Computed values

PBEsol at r2SCAN's lattice run on gallium phosphide, O_P–Cd_Ga pair, defect charge -2, Cs point symmetry finished: average O–Ga bond length (2 bonds of the defect O, 64-site supercell, single k-point) = 1.908 angstrom
PBEsol at r2SCAN's lattice run on zinc-blende GaAs in F-43m, Mg on Ga's site next to O on As's site, charge 0, Cs symmetry finished: average O–Ga bond length (2 bonds of the defect O, 64-site supercell, single k-point) = 1.962 angstrom, bond length r(Mg–O) at the defect centre (64-site cell, one-point Brillouin-zone sampling) = 2.006 angstrom